## Ca3SiO in Imma, No. 74, substitutional indium impurity at the calcium site (11-fold site), sublattice concentration 1/18
r2SCAN results
calculated occupied-unoccupied gap: 0.000 eV

## rosiaite-type manganese antimonate
PBEsol results
calculated occupied-unoccupied gap: 0.000 eV

## H2CuSe2O6 in P2_1/c, No. 14
HSE06 results
remark: not the ground state
calculated occupied-unoccupied gap: 3.613 eV
maximum local spin moment: 0.773 μ_B

## SnSi9 in I-4, neutral Si vacancy (site 2 of 3), 30-atom cell
r2SCAN results
calculated occupied-unoccupied gap: 0.000 eV

## In5AlP4Sb2 in Pmm2
LDA results
calculated occupied-unoccupied gap: 0.000 eV

## HfZrS3Te in P2/m, Sb substituting for Hf (4-fold site), 1 in 4
PBEsol results
calculated occupied-unoccupied gap: 0.000 eV

## stannite Cu2ZnSiTe4 in I-42m, Nb substituting for Zn, 1 in 4
r2SCAN results
remark: doubtful: the moment doesn't fit the electron count, so bands are partly filled on this k-mesh
calculated occupied-unoccupied gap: 0.000 eV

## TiGe3O8 in P2/m, neutral Ge vacancy (site 1 of 2), 48-atom cell
HISS results
calculated occupied-unoccupied gap: 0.025 eV
maximum local spin moment: 0.833 μ_B